DFT results

## amorphous form of Hf41Si11N48, non-spin-polarized
r2SCAN results
remark: not checked against measurements; a learned potential made the glass
ρ: 9.89 g/cc
density of states at the Fermi level: 0.15 states/(eV atom)

## 3C-SiC (F-43m, cubic), As dopant on a C site, 1×10²⁰ cm⁻³ of defects in the +1 charge state, neglecting phonon-carrier scattering
HSE06 (partly with r2SCAN force constants) + T-matrix and Boltzmann transport results
remark: the same calculation in r2SCAN missed its lab check on dopants that give free carriers; the defect's scattering is probably a little low; may not be converged in the phonon mesh
phonon thermal conductivity at 300 K with defect-induced force-constant changes but no mass difference: 376 W m⁻¹ K⁻¹

## W (Im-3m), Ga on W's site at the top of the slip by 1/2[11-1] on (112)
PBEsol on r2SCAN geometries results
remark: not checked against measurements
E_seg at the site nearest the fault plane, negative for binding: -0.947 eV

## vacancy of N in free-standing monolayer ZrNCl (β)
HSE06 results
remark: depends on the cell's size; not checked against measurements
uncharged-defect formation energy (μ from N2 gas): 3.24 eV

## Se1 Zn1 (F-43m, cubic), perfect dislocation of 60° character, Burgers vector 1/2⟨110⟩, line along ⟨110⟩, glide plane (111), core structure: glide set, with a 5/7 ring and a single period, dipole array with cores 20 Å apart
r2SCAN results
remark: not checked against measurements
minimum bond angle at the Zn core: 92 degrees
θ_max at the Zn core: 148 degrees
lowest Voronoi volume change per atom with respect to the bulk, Zn core: -5.8 %
max. ΔV/V_bulk of the atomic Voronoi cells at the Zn core: 15.6 %

## CO2 on unpassivated, bare Ir(111), non-dissociative adsorption, θ = 0.98 nm⁻²
rev-vdW-DF2 results
remark: the same calculation in r2SCAN+rVV10 missed its lab check
adsorption energy, negative when adsorption is favourable: -0.17 eV

## amorphous SiO2 surface with an OH density of 4.1 nm⁻², reaction OH* + OctSH → C8H17S* + H2O (OctSH = 1-octanethiol), lateral cell area: 2.90 nm²
HSE06-D3(BJ)//r2SCAN+rVV10 results
remark: not checked against measurements; one patch of a glass that a learned potential made; the slab has a lower form
ΔE, separated reactants → adsorbed products: -0.83 eV
E(separated products) − E(separated reactants): -0.28 eV
E_des of the gaseous product: 0.55 eV

## amorphous In-Ga-Zn-O (In:Ga:Zn = 1:1:4), O atom (bonded to 1 In and 3 Zn at 1.96 to 2.41 Å), pristine structure from quench run 3
r2SCAN results
remark: such values missed their lab check; a learned potential made the glass
electric quadrupole coupling constant C_Q of the O-17 nucleus: -2.71 MHz
electric field gradient asymmetry parameter: 0.73

## clean AlN(10-10) surface, surface N atom (bonded to H and 3 Al; level with the adsorbate-free surface's top heavy atom) beside reacted EtOH (split into C2H5O (on Al) and H (on N)), θ = 1.08 nm⁻²
PBEsol ΔSCF on r2SCAN+rVV10 geometries results
remark: its lab check passed, but had no case like this; other products may be lower
N 1s XPS peak position on a binding-energy scale zeroed at the adsorbate-free surface's vacuum level and calibrated with one measured line: 402.34 eV
XPS chemical shift of N 1s from the substrate component: 0.98 eV

## bare amorphous InGaZnO4, F atom (bonded to Zn and In of the surface) of reacted HF (split into F (on In and Zn) and H (on O)), coverage 0.86 per nm²
PBEsol ΔSCF on r2SCAN+rVV10 geometries results
remark: its lab check passed, but had no case like this; one small patch, and a learned potential made the glass; other products may be lower
F 1s XPS peak position on a binding-energy scale zeroed at the adsorbate-free surface's vacuum level and calibrated with one measured line: 690.61 eV

## isolated Mo adatom on a pseudomorphic Pd monolayer on Cu(111)
RPBE results
remark: not checked against measurements; the adatom is metastable, as it's lower once it enters or rearranges the surface; it may sink or react before it hops; the adatom is partly embedded, or the surface buckles under it; functionals disagree on its spin; the added element's arrangement is assumed
hopping barrier along the easiest diffusion direction: 0.218 eV
adatom–surface atom exchange barrier, E_ex: 0.422 eV

## bare Ru(0001) slab, reaction [C2H5O]* + Hf(MeCp)2Me(OMe) → Me* + [C2H5O]Hf(MeCp)2(OMe) (Hf(MeCp)2Me(OMe) = methoxo(methyl)bis(methylcyclopentadienyl)hafnium) at a full inhibitor layer of ethanol (bound by EtOH → C2H5O* + ½ H2; 5.7 per nm²), less one molecule per cell,, at a gas pressure of 10 Pa, in a 1.57 nm² simulation cell
transition-state theory on rev-vdW-DF2//r2SCAN+rVV10 results
remark: not checked against measurements; an unconfirmed saddle; with estimated vibrations
lg(k/s⁻¹) for the reaction starting from the adsorbed state, 250 °C: -3.2

## Ta(NH2)I5_ad on N-term. ε-TaN(10-11)
rev-vdW-DF2 results
remark: some starts fell apart, so it may be short-lived
sum of net atomic Bader charges over the adsorbate: -1.06 e
ΔΦ_ads at an area of 1.12 nm² per adsorbate: 0.08 eV
highest-frequency harmonic mode of the adsorbate: 3445 cm-1

## (111) face of TiN with a complete NH adlayer in the bulk-continuation nitrogen sites, MoO2Cl2 adsorbed, lateral cell area: 0.93 nm²
r2SCAN+rVV10 results
remark: not checked against measurements; crowded by its periodic images; the adsorbed molecule is an ion
molecular adsorption energy (negative if bound): -1.15 eV

## wurtzite AlN with Ca on 8.33% of the cation sites and Hf on 8.33% of the cation sites, (0001) film at +2% biaxial strain, one quasi-random Al40Ca4Hf4N48 cell, single domain
PBEsol results
remark: not checked against measurements
elastic constant C11: 287 GPa
elastic constant C12: 117 GPa
elastic constant C13: 112 GPa
elastic constant C33: 217 GPa
elastic constant C44: 103 GPa

## reaction HNO3(g) + e⁻ → NO3⁻(g) + H(g), parent molecule: nitric acid
B2GP-PLYP-D3(BJ)//ωB97X-D3(BJ) results
remark: not checked against measurements
0 K thermochemical threshold energy: 0.32 eV

## bare, unpassivated (001) surface of the C54 polymorph of TiSi2, Ga atom (bonded to 3 C, and to Si and Ti of the surface) of intact adsorbed GaEt3, θ = 0.64 nm⁻²
r2SCAN ΔSCF on r2SCAN+rVV10 geometries results
remark: its lab check passed, but had no case like this; the thin slab distorts; the surface is metastable, as it has a lower form; its calibration, in a metal, may not carry over; at best metastable, as a reacted form is lower
Fermi-referenced Ga 2p3/2 XPS binding energy calibrated to a single measured peak: 1116.15 eV

## bimolecular oxidative-addition reaction between RhH(CO)3(g) and SiH2Cl2(g) producing RhH(SiH2Cl)Cl(CO)3(g)
ωB97X-D3(BJ) results
Si···Cl distance for the cleaved bond in the product: 2.80 angstrom
BO_Mayer(Si–Cl) of the broken bond in the product: 0.17
Rh–Si internuclear separation for the product's new bond: 2.34 angstrom
product Mayer bond order for the newly created Rh–Si bond: 0.79
Rh–Cl internuclear separation for the product's new bond: 2.36 angstrom
product Mayer bond order for the newly created Rh–Cl bond: 0.79

## wurtzite ZnO, pair made of a Sn dopant on a Zn site and a Si dopant on a Zn site, charge +2, atom: Sn with 4 O at 2.10 to 2.58 Å, part of the defect
r2SCAN results
ground-state q_Bader(Sn): 1.47 e

## bare Co(0001) slab, reaction Ru(EtCp)2 → Ru(EtCp)* + EtCp* (Ru(EtCp)2 = bis(ethylcyclopentadienyl)ruthenium) at a full inhibitor layer of aniline (bound by aniline → C6H6N* + ½ H2; 2.0 per nm²), less one molecule per cell,, at a gas pressure of 10 Pa, in a 1.47 nm² simulation cell
transition-state theory on r2SCAN+rVV10 results
remark: not checked against measurements; from a constrained structure, not a true saddle; the product can fall back, so it assumes a further step that takes 1 s; the top may be a constrained point on the way into the layer; with estimated vibrations
log10(r_net / s⁻¹) per site at 150 °C, competing reactions neglected: 4.0
log10(r_net / s⁻¹) per site at 250 °C, competing reactions neglected: 2.8
log10(r_net / s⁻¹) per site at 350 °C, competing reactions neglected: 0.4

## hydroxylated m-ZrO2(-111) surface (4.5 bridging OH/nm²), reaction [C4H10O3P]H* + MoO2Cl2 → [C4H10O3P]MoO2Cl* + HCl at a full inhibitor layer of butylphosphonic acid (bound by BuPO3H2 + OH* → PC4H10O3* + H2O; 4.5 per nm²), at a gas pressure of 10 Pa, in a 1.33 nm² simulation cell
transition-state theory on r2SCAN+rVV10 results
remark: not checked against measurements; a chelated product may be lower; the reference layer relaxed to a lower form; the separated products may be too high; with estimated vibrations
Arrhenius-form activation energy for release of the gaseous product from the surface at 400 °C: 0.52 eV
log10(A_des / s⁻¹) for the gaseous product at 400 °C: 15.0
log10(k_des/s⁻¹) of the gaseous product at 400 °C: 11.1

## a-MoO3 surface (4.1 OH nm⁻²) representing the native oxide of molybdenum, reaction [C2H3O2]* + Ru(tmm)(CO)3 → [C2H3O2]Ru(tmm)(CO)2* + CO (Ru(tmm)(CO)3 = tricarbonyl(trimethylenemethane)ruthenium) at a full inhibitor layer of acetic acid (bound by AcOH + OH* → C2H3O2* + H2O; 4.1 per nm²), less one molecule per cell,, lateral cell area: 1.46 nm²
rev-vdW-DF2//r2SCAN+rVV10 results
remark: not checked against measurements; a structure isn't fully relaxed; an unconfirmed saddle; one patch of a glass that a learned potential made; the reference layer relaxed to a lower form
saddle-point energy relative to the isolated reactants: 1.35 eV
E_TS − E_IS, with the adsorbed state as initial state (IS): 1.82 eV

## Ga_i in amorphous Al2O3, +1 charge state, Fermi level at the middle of the gap, averaged over supercells using the most stable site in each
PBEsol on r2SCAN geometries results
remark: not checked against measurements; a learned potential made the glass; this method may prefer other sites
formation energy with μ_Ga = E(bulk Ga): 0.51 eV
solution energy relative to a free Ga atom: -2.56 eV

## gas-phase dissociation RuCpMe(CO) → RuMe(CO) + Cp
r2SCAN-D4//ωB97X-D3(BJ) results
remark: not checked against measurements
bond dissociation energy at 0 K: 3.63 eV